First-principles data

With LAK, we obtain for YCsSe2 in #166 (at the lattice parameters of CsLaSe2) a calculated bandgap energy of 2.55 eV.
With BEEF-vdW, we obtain for MgRb4P2 in #166 a calculated bandgap energy of 0.41 eV.
With HSE06, we obtain for MoTa2CN2 in #6 a calculated bandgap energy of 0.00 eV.
With HSE06, we obtain for Al2GaBN4 in #121 a calculated bandgap energy of 4.37 eV.
Calculations on SnAu2Zn in #225 (at the lattice parameters of MgAu2Sn) with r2SCAN yield a calculated bandgap energy of 0.00 eV.
Calculations on AlRh4Ti5 in #123 with PBEsol yield a calculated bandgap energy of 0.00 eV.
Calculations on In2Si2O7 in P21/c with DD-r2SCANH yield a calculated bandgap energy of 6.33 eV.
Calculations on Ge3SbGaTe6 in #160 with r2SCAN+SOC yield a calculated bandgap energy of 0.00 eV.
Calculations on BaHgAsH in P4/nmm (-1.5% biaxial strain in the (001) plane, other dimensions held) with HSE03 (remark: doubtful: it relaxed to a cell whose proportions differ from the given one's by over 8%) yield a calculated bandgap energy of 0.00 eV.
With HISS, we obtain for Al2Ga5As4Sb3 in #160 ((10-10)-plane biaxial strain: -1%) a calculated bandgap energy of 0.61 eV.
With r2SCAN-L, we obtain for SrBa in #227 a calculated bandgap energy of 0.00 eV.
With vdW-DF3-opt1, we obtain for In2RhIr in #123 a calculated bandgap energy of 0.00 eV.